## MgTi2Cr (space group P4/mmm)
DFT (PBEsol) results
incompressibility: 90 GPa

## cubic spinel zinc gallate, uniaxial strain ε = -1.5% along [111]
r2SCAN meta-GGA results
elastic strain energy: 2.158 meV per atom
uniaxial stress σ (positive in tension): -4.439 GPa

## PdGeTe (space group F-43m)
AM05 results
remark: without LO-TO splitting
ω_max(Γ): 135 cm^-1

## Al5P3Sb2 (space group R3m), -1.5% biaxial strain in the (10-10) plane
r2SCAN meta-GGA results
elastic strain energy: 5.118 meV per atom
mean biaxial stress (tension positive): -2.331 GPa

## Mg4NiTl (space group I422)
DFT (PBEsol) results
atomic volume: 20.0 A^3/atom

## CoPt3Ni4 (space group P4/mmm)
r2SCAN meta-GGA results
remark: without LO-TO splitting
ω_max(Γ): 246 cm^-1

## MgLi2SiTe4 (space group I-42m)
optB88-vdW results
calculated energy gap: 1.46 eV

## antiperovskite Sr3NSb (space group Pm-3m)
DFT (PBEsol) results
atomic volume: 27.2 A^3/atom

## VGe (space group P213), in the unit cell of RuGe
r2SCAN meta-GGA results
remark: without LO-TO splitting
ω_max(Γ): 331 cm^-1

## HfAsP (space group P4/nmm)
WC results
mean density of states in a window of roughly ±0.2 eV centred on EF: 0.347 states/eV per atom

## GaGeIO6 (space group P312), in the unit cell of GaPbIO6
DFT (PBEsol) results
remark: without LO-TO splitting
ω_max(Γ): 621 cm^-1

## Ba3Bi2Se6 (space group R-3m)
DD-r²SCANH results
calculated Eg^dir: 1.192 eV

## CuGaSn (space group F-43m)
SevenNet-l3i5 (machine-learned potential) results
incompressibility: 64 GPa

## ordered LiTaSe0.5S1.5 (space group P3m1)
DFT (PBEsol) results
static dielectric constant κ: 14.8

## silver metagermanate (Ag2GeO3) (space group P212121)
DFT (PBEsol) results
atomic volume: 14.0 A^3/atom

## ordered PbS0.5Se0.5 (space group C2/m), -1% equibiaxial strain in (001)
HSE12s results
atomic volume: 27.5 A^3/atom